## a Si vacancy near the interface of SiO2 on Si0.75Ge0.25(001) strained to Si, 0.6 Å into the Si0.75Ge0.25 from interface 2, at a site bonded to 2 O + 2 Si
HISS results
remark: one site in one model; one charge is only metastable; includes a wider rearrangement of the stack; not converged with the cell's size; the same calculation in HSE06 missed its lab check
trap energy E_T − E_V for the 0/-1 transition, with respect to the Si₀.₇₅Ge₀.₂₅ valence band: 1.92 eV
trap energy E_T − E_V for the 0/-2 transition, with respect to the Si₀.₇₅Ge₀.₂₅ valence band: 1.51 eV

## near-interface Ge vacancy in a pseudomorphic Si₀.₇₅Ge₀.₂₅/Si(001) heterostructure, 2.1 Å into the Si0.75Ge0.25 from interface 1, at a site bonded to 4 Si
TASK results
remark: one site in one model; a nearby site is lower; a lower state of another sort isn't counted; the same calculation in HSE06 missed its lab check
trap energy E_T − E_V for the 0/-1 transition, with respect to the Si₀.₇₅Ge₀.₂₅ valence band: 0.33 eV
trap energy E_T − E_V for the -1/-2 transition, with respect to the Si₀.₇₅Ge₀.₂₅ valence band: 0.38 eV

## silicon dangling bond backed by two Si and one Ge near the interface of HfO₂/SiO₂ on Si₀.₇₅Ge₀.₂₅(001) biaxially strained to Si, 0.5 Å into the Si0.75Ge0.25 from interface 1, the upper (001) face of Si0.75Ge0.25 against SiO2
hybrid DFT (HSE06) results
remark: one site in one model; one charge is only metastable; this method failed its lab check on Si and SiC
trap energy E_T − E_V for the +1/0 transition, with respect to the Si₀.₇₅Ge₀.₂₅ valence band: -0.08 eV